DFT results

According to r2SCAN+SOC, a neutral N interstitial in W5Mo3 (R32) (32-atom cell) has an electronic density of states near the Fermi level (within about 0.4 eV) of 0.503 states/eV per atom.
According to BEEF-vdW, ordered Ta$_{2}$Se$_{1.5}$S$_{1.5}$ (Pm) has an average volume per atom of 19.4 Å³ per atom.
According to r2SCAN+rVV10+SOC, the (11$\bar{2}$0) CaAuAs surface (P$\bar{6}$m2) (19.5 Å film) has an electronic density of states near the Fermi level (within about 0.2 eV) of 0.229 states/eV per atom.
At the vdW-DF2 level, the (100) La$_{2}$Pt$_{2}$Au surface (P4/mbm) (11.5 Å film) (remark: doubtful: it includes the strain energy of another functional's geometry) shows an E$_{surf}$ of 0.93 J/m^2.
At the HSE06+D3(BJ) level, Ge$_\text{Sb}$ in Bi$_{3}$SbS$_{2}$Te$_{4}$ (Pm) (1 in 4) (remark: doubtful: it includes the strain energy of another functional's geometry) shows a ΔE$_{sub}$ of 0.35 eV.
According to DFT-HSE06, As$_\text{P}$ in Pd$_{5}$CdP (P4/mmm) (1 in 4) has a ΔE$_{sub}$ of 0.46 eV.
At the DFT-PBEsol level, Y$_{6}$C$_{2}$N (C2/m) (remark: without LO-TO splitting) shows a top zone-centre optical mode of 474 cm-1.
At the DFT-r2SCAN level, Al$_\text{P}^{0}$ (site 3 of 6) in In$_{3}$GaAl$_{2}$P$_{6}$ (Pm) (24-atom cell) shows an average outward movement of the atoms coordinating the defect site of 0.129 Å and a largest host-atom relaxation distance of 0.224 Å.
At the BEEF-vdW level, B$_\text{i}^{0}$ in Ta$_{2}$WSe$_{4}$Te$_{2}$ (P3m1) (36-atom cell, from the pure elements) (remark: doubtful: it includes the strain energy of another functional's geometry) shows a defect formation energy of 0.99 eV.
According to DFT-HSE06, Co$_\text{Ga}$ in wurtz-stannite AgCd$_{2}$GaS$_{4}$ (1 in 4) has a ΔE$_{sub}$ of 1.55 eV.
At the DFT-HSE06 level, the (10$\bar{1}$0) HfIrIn surface (P$\bar{6}$2m) (22.1 Å film) (remark: doubtful: it includes the strain energy of another functional's geometry) shows an E$_{surf}$ of 1.99 J/m^2.
According to DFT-PBEsol, the (10$\bar{1}$0) Mn$_{2}$Fe$_{3}$Al$_{4}$ surface (P$\bar{3}$m1) (3.5 Å film) has an electronic density of states near the Fermi level (within about 0.2 eV) of 0.967 states/eV per atom, a near-E$_{F}$ spin polarization of -23.04 % and a maximum site-projected spin moment of 3.402 μ_B.